Computed values

Q: What does optB88-vdW give for CuAg2PS4 (space group I-4, no. 82)?
A: The me* is 0.19 m₀.

Q: What does DFT-LDA give for TaCa2N3 (space group C2/c, no. 15)?
A: The me* is 0.46 m₀.